With a mean-field microkinetic model on rev-vdW-DF2 (worse than guessing on published processes), we obtain for thermal ALD of TiSi2 on Si-terminated C54-TiSi2(111) from Ti(N(CH3)2)4, then SiCl4, then H2 (doses: 10 Pa for 2 s then 100 Pa for 10 s then 100 Pa for 10 s, with 5 s purges) (remark: this model missed its lab check; growth from the precursor alone may be false; the model has no sink for the precursor's carbon, so any that stays limits growth; saturation is unsure, as dense layers rebuild the surface; no growth of TiSi2, with solid C favoured; that may be false, as this functional puts deposition too far uphill; the precursor alone deposits more if its residues can form a compound) a net growth per cycle of silicon at a deposition temperature of 300 °C of 0.00 atoms/nm², a net growth per cycle of titanium at a deposition temperature of 300 °C of 0.00 atoms/nm², a net growth per cycle of silicon at a deposition temperature of 400 °C of 0.0055 atoms/nm² and a net growth per cycle of titanium at a deposition temperature of 400 °C of 0.00 atoms/nm².

Calculations on thermal ALD of WSi2 on Si-terminated tetragonal WSi2(112) from WBr5, then SiH3CH3 (doses: 10 Pa for 2 s then 100 Pa for 10 s, with 5 s purges) with a mean-field microkinetic model on r2SCAN+rVV10//rev-vdW-DF2 (worse than guessing on published processes) (remark: this model missed its lab check; growth from the precursor alone may be false; some by-products' volatility is assumed; saturation is unsure, as dense layers rebuild the surface; no growth of WSi2, with solid C favoured; that may be false, as this functional puts deposition too far uphill) yield a net growth per cycle of silicon at a deposition temperature of 100 °C of 0.00 atoms/nm², a net growth per cycle of tungsten at a deposition temperature of 100 °C of 0.00 atoms/nm², a net growth per cycle of silicon at a deposition temperature of 200 °C of 0.00 atoms/nm² and a net growth per cycle of tungsten at a deposition temperature of 200 °C of 0.00 atoms/nm².

Calculations on thermal ALD of TaSi2 on Si-terminated TaSi2(10-12) from TaBr5, then Si2Cl6, then H2 (doses: 10 Pa for 2 s then 100 Pa for 10 s then 100 Pa for 10 s, with 5 s purges) with a mean-field microkinetic model on r2SCAN+rVV10//rev-vdW-DF2 (worse than guessing on published processes) (remark: this model missed its lab check; some by-products' volatility is assumed; no growth of TaSi2, with solid Ta3Br7 favoured; that may be false, as this functional puts deposition too far uphill) yield a net growth per cycle of silicon at a deposition temperature of 200 °C of 0.00 atoms/nm² and a net growth per cycle of tantalum at a deposition temperature of 200 °C of 0.00 atoms/nm².